DFT results

Ta on Mo's site beside an adatom of H in free-standing monolayer 2H-MoS2; rev-vdW-DF2 (remark: the same atoms are lower as another defect; not checked against measurements); formation energy when neutral (from bcc Ta, H2 gas and bcc Mo): -0.02 eV
substrate-free 1L 2H-WSe2 containing an intralayer O interstitial; rev-vdW-DF2 (remark: not checked against measurements); formation energy when neutral (from O2 gas): -0.49 eV
Te_Se defect in a free-standing 1T-PtSe2 monolayer; r²SCAN+rVV10 (remark: not checked against measurements); formation energy when neutral (from solid Te and solid Se): 0.18 eV
Br_Se defect in a free-standing 1T-ZrSe2 monolayer; rev-vdW-DF2 (remark: depends on the cell's size; a lower bound, as the guest's own compounds aren't counted; not checked against measurements); formation energy when neutral (Zr-rich, with Br from solid Br): -2.27 eV; formation energy when neutral (Se-rich, with Br from solid Br): -0.32 eV